crystal  space group  functional  result
Al1 Cu1 Pd2  P4/mmm  r2SCAN  ΔHf -0.61 eV per atom
Ca6N3Br2Cl  P-3m1  r2SCAN  electric field gradient (EFG) Vzz at bromine nuclei 10.3 ×10²¹ V/m²; bromine electric field gradient (EFG) asymmetry parameter 0.00; magnitude of the Br quadrupole coupling constant 76.7 MHz; max. NQR freq. (Br) 38.4 MHz; electric field gradient (EFG) Vzz at chlorine nuclei 2.30 ×10²¹ V/m²; chlorine electric field gradient (EFG) asymmetry parameter 0.00